First-principles data

LaAsF in Cmce by r2SCAN => G 24 GPa, elastic modulus (E) 65 GPa
As1 Be1 Ga1 Te1 in Pmn21, no. 31 by r²SCAN+rVV10 => G 33 GPa, elastic modulus (E) 76 GPa
Ga1 S1 in R-3m, no. 166 by r2SCAN => G 17 GPa, elastic modulus (E) 42 GPa
Ge3Se2I2 in R-3m by r²SCAN+rVV10 => G 19 GPa, elastic modulus (E) 48 GPa
YInN2 in R-3m by r2SCAN => G 89 GPa, elastic modulus (E) 229 GPa
NbMo2Al in P42/mmc by r2SCAN => G 111 GPa, elastic modulus (E) 285 GPa
Sn4MoO11 in P-1 by r2SCAN => G 83 GPa, elastic modulus (E) 213 GPa
Nb1 O3 Rb1 in P4mm, no. 99 by r2SCAN => G 32 GPa, elastic modulus (E) 83 GPa
Ca1 Cu1 O2 in Cmcm, no. 63 by r²SCAN+U+rVV10 => G 53 GPa, elastic modulus (E) 138 GPa
S1 Se1 Ti1 in P3m1, no. 156 by r²SCAN+rVV10 => G 26 GPa, elastic modulus (E) 63 GPa
Ba2CuTeO6 in Cmc21 by r²SCAN+U => G 51.8 GPa, elastic modulus (E) 131 GPa
Hf1 Mg1 O3 in R3c, no. 161 by r2SCAN => G 98 GPa, elastic modulus (E) 247 GPa
P3 Rb5 Sn1 in Pnma, no. 62 by r2SCAN => G 7 GPa, elastic modulus (E) 19 GPa
O6 V2 W1 in P-31m, no. 162 by r²SCAN+U => G 131 GPa, elastic modulus (E) 335 GPa
Br4 Mg1 Mn2 Pb2 Se3 in C2/m, no. 12 by r²SCAN+U+rVV10 => G 20 GPa, elastic modulus (E) 51 GPa
TaWSi4 in P4/mmm by r2SCAN => G 186 GPa, elastic modulus (E) 432 GPa
Ca2SnGeO6 in R3 by r2SCAN => G 66 GPa, elastic modulus (E) 172 GPa
2H-LiNbSe2 in P63/mmc, no. 194 by r²SCAN+rVV10 => G 53 GPa, elastic modulus (E) 129 GPa
Os7Ga12Al12 in Pm-3 by r2SCAN => G 55 GPa, elastic modulus (E) 148 GPa
Hf6 N7 Ta1 in R-3, no. 148 by r2SCAN => G 158 GPa, elastic modulus (E) 401 GPa
As2 Be1 Si2 Zr2 in P-4m2, no. 115 by PBEsol => G 87 GPa, elastic modulus (E) 211 GPa
Y5Cu2Bi in I4/mcm by r2SCAN => G 21 GPa, elastic modulus (E) 58 GPa
Co1 Mg20 O21 in P-3m1, no. 164 by r²SCAN+U => G 132 GPa, elastic modulus (E) 313 GPa
Bi3 O3 S1 in P-31m, no. 162 by r2SCAN => G 24 GPa, elastic modulus (E) 67 GPa